Computed values

* VPt3Zn2 (space group P4/mmm): DFT (LDA) density of states within about 0.2 eV of the Fermi level 0.523 states/eV per atom
* VS2 (space group R-3m), -1.6% biaxial strain in the (0001) plane: TM density of states within about 0.2 eV of the Fermi level 0.691 states/eV per atom, mean Fermi velocity 3.278 10⁵ m/s
* Sr6SeSTe4 (space group C2/m): DFT-PBEsol bulk modulus 39 GPa
* CdZnTe2 (space group P3m1): DFT-HSE06 (remark: doubtful: it includes the strain energy of another functional's geometry) formation energy -0.58 eV per atom
* As1 Ba2 Ca1 Na3 P2 (space group Amm2): DFT-r2SCAN formation energy -1.00 eV per atom
* MgZnO2 (space group Pmc21): evGW0@r2SCAN calculated band gap 4.64 eV; vs lab value: Mg0.5Zn0.5O (alloy): band gap = 4.5 eV (film, metastable solid solution)
* Co2 Fe1 N1 Ni1 (space group P4/mmm): TM volume 10.2 Å³ per atom
* Au1 Cu1 O4 Rb2 (space group Amm2): DD-r2SCANH calculated band gap 3.91 eV